First-principles data

compound	space group	case	measured	functional	remark	result
tetragonal InAu₅	P4/mmm	-	-	DFT-HSE06	-	DOS within ~0.4 eV of EF 0.277 states/eV per atom
Ta5AlSi2	I4/mcm	Ge substituting for Si, 25% Ge	-	DFT-HSE06	-	DOS within ~0.4 eV of EF 0.210 states/eV per atom
orthorhombic ZnPt₂RhO₆	Cmmm	gold atom occupying a platinum lattice site (Au_{Pt}), 1 in 6	-	DFT-PBEsol	-	DOS within ~0.4 eV of EF 0.327 states/eV per atom; spin polarisation near the Fermi level -1.56 %
tetragonal FeCu₃S₄	I4̄2m	-	-	SOGGA	-	DOS within ~0.4 eV of EF 0.616 states/eV per atom; spin polarisation near the Fermi level 16.84 %; maximum site-projected spin moment 2.424 μ_B
FeCo7Ni2	P3m1	Ru substituting for Co (site 2 of 7), 14.3% Ru	-	DFT-PBEsol	-	DOS within ~0.4 eV of EF 1.112 states/eV per atom; spin polarisation near the Fermi level -34.12 %; total magnetic moment per cell 12.65 μ_B; maximum site-projected spin moment 2.378 μ_B
AgP₂VS₆	-	freestanding sheet	-	DFT (LDA)	not the ground state	DOS within ~0.4 eV of EF 0.344 states/eV per atom; spin polarisation near the Fermi level 14.24 %; maximum site-projected spin moment 0.761 μ_B
cubic IrMn₃	Pm3̄m	-	ordered moment = 2.6 μB (L12 (AuCu3 type), for Mn)	DFT-r2SCAN	-	DOS within ~0.4 eV of EF 0.850 states/eV per atom; spin polarisation near the Fermi level -24.30 %; maximum site-projected spin moment 4.070 μ_B
Ba2AuIn3Al4	P-4m2	neutral Ba vacancy, 30-atom cell	-	DFT-HSE06	-	DOS within ~0.4 eV of EF 0.344 states/eV per atom
Ta4Pt5	I4/mmm	-	-	DFT (LDA)	-	DOS within ~0.4 eV of EF 0.888 states/eV per atom
NbW3Mo2	P4/mmm	neutral Mo vacancy, 24-atom cell	-	SCAN+rVV10	-	DOS within ~0.4 eV of EF 0.546 states/eV per atom
tetragonal AgAuCa₆	I4/mmm	neutral argon interstitial defect (Arᵢ), 32-atom cell	-	DFT-HSE06	-	DOS within ~0.4 eV of EF 0.695 states/eV per atom
Sc8Co6GaGe	I4/mmm	-	-	rMS-RPBEl	-	DOS within ~0.4 eV of EF 0.393 states/eV per atom; spin polarisation near the Fermi level 24.84 %; maximum site-projected spin moment 1.053 μ_B
B2 MnNi	-	-	-	DFT-PBEsol	-	DOS within ~0.4 eV of EF 0.803 states/eV per atom; spin polarisation near the Fermi level -40.90 %; maximum site-projected spin moment 3.425 μ_B
Na5Li3	Im-3m	Mg substituting for Na (next to 8 Na), 1 in 20	-	AM05	-	DOS within ~0.4 eV of EF 0.510 states/eV per atom
A15 Mo₃Ge	-	tungsten atom occupying a molybdenum lattice site (W_{Mo}), 16.7% W	-	r²SCAN-L	-	DOS within ~0.4 eV of EF 0.502 states/eV per atom
monoclinic Au₂Pd₁₆Mg₉Ca₉Si₁₈	Cm	close pair	-	DFT-HSE06	-	DOS within ~0.4 eV of EF 0.343 states/eV per atom